First-principles data

At the PBEsol on rescaled r2SCAN geometries level, a freestanding (010) thin film (t = 4.96 nm) of TiSi2 (Cmcm) (36 atomic layers thick, Si surface and Ti subsurface layers on each side, 1.99 Å apart before relaxation) (remark: this method missed its lab check on elements' work functions) shows an electron work function of 5.18 eV. At the RPBE on rescaled rev-vdW-DF2 geometries level, Sc in place of one Rh atom 1.2 Å below the Rh(110) surface (remark: the same calculation in rev-vdW-DF2 missed its lab check on pure metals; reference state: run without spin, though it may be magnetic) shows an impurity segregation energy, E(this site) − E(same site type 5.2 Å deep) of -0.31 eV. At the r2SCAN+rVV10 level, a C atom (in C4H9O; bonded to O and 3 C) of reacted tBuOH (split into C4H9O (on Hf) and H (on O)) on bare m-HfO2(-111) surface (areal coverage of 0.76 per square nanometer) (remark: other products may be lower) shows a C-O bond distance of 1.41 angstrom, a bonded C–C distance of 1.53 angstrom and a height relative to the topmost heavy atom of the surface before adsorption of 1.9 angstrom. According to optB88-vdW on rev-vdW-DF2 geometries, an ordered monolayer of the amine C10H6F17N (R-NH2 → RNH2*, R = 1H,1H,2H,2H-perfluorodecyl) on bare ZnO(10-10) in the wurtzite structure (packing density 2.98 molecules/nm², 1 per supercell) (remark: not checked against measurements) has a reaction energy per molecule relative to the uncoated surface and gas-phase molecules (negative = favorable) of -2.71 eV. At the r2SCAN+rVV10 level, the reaction O-H* + SnEt4 → O-SnEt3* + C2H6 (first ligand exchange) on α-cristobalite SiO2(101) with 4.9 single silanols per nm² (1.63 nm² cell) (remark: this method missed its lab check on barriers) shows an E_a (from the adsorbed state) of 0.98 eV, a TS energy relative to isolated reactants of 0.27 eV, a reverse barrier from the adsorbed products of 2.04 eV and an overall barrier E_b (biggest climb from any state to a downstream state, up to and including desorption) of 0.98 eV. According to LAK on r2SCAN geometries, an O atom (bonded to 3 In and 1 Zn; 3.17 Å from the defect) at an O vacancy with one H 3.3 Å away (charge -1; as H on metal; the missing O was bonded to 3 In and 1 Zn; the metals nearest to the vacant site are In at 1.8 Å, In at 1.9 Å, In at 2.0 Å, In at 3.4 Å and In at 3.5 Å) in amorphous In-Zn-O with In:Zn = 2:1 (remark: such values missed their lab check; a learned potential made the glass; metals trap two of the electrons, and in HSE06 such forms are almost never as stable as charge +1; the sign means little, as η is near 1) has a C_Q(¹⁷O) of 3.72 MHz. According to r2SCAN, a freestanding (001) thin film (t = 0.7 nm) of Pt2Si (I4/mmm) (5 atomic planes, both outermost planes Si, [010] transport at 300 K) (remark: not checked against measurements) has a ballistic conductance per width G/W at -0.2 eV relative to the Fermi level of 5.56 G₀/nm, a ballistic conductance per width G/W at -0.1 eV relative to the Fermi level of 5.91 G₀/nm, a ballistic conductance per width G/W at +0.1 eV relative to the Fermi level of 5.60 G₀/nm and a ballistic conductance per width G/W at +0.2 eV relative to the Fermi level of 5.46 G₀/nm. According to PBEsol, the band of the bend of SiH bonded to three Si (4 modes per cell) at the reacting site after the step Br* + H* → HBr(g) (at two bonded surface atoms (Ge-Br and Ge-H)) on Si(110) surface with all other sites capped by H (1.3 nm² supercell) (remark: not checked against measurements; the product may have lower forms) has an IR intensity per cell with the field normal to the surface of 1.5 km/mol.